Computed values

When SrNiRhSi2 in I-4m2 is calculated with r²SCAN, the ρλ along the worst axis is 15.3 ×10⁻¹⁶ Ω m² and the charge-current spin polarization Pj is 22 %.
We ran r²SCAN on SrBe2H6 in C2/m, #12 and found that its E(VB) − E(VB−1) is 0.48 eV.
When Y2IrGa8 in P4/mmm, #123 is calculated with r²SCAN, the C_abs/V of a small sphere in water (400–700 nm) is 13 μm²/μm³ and the C_abs/V of a small sphere in water (700–1350 nm) is 4.1 μm²/μm³.
We ran r²SCAN on Sr2CuTeS5 in Cmc21 and found that its Cu-projected spin moment magnitude from a calculation with spin-orbit coupling is 0.24 μB.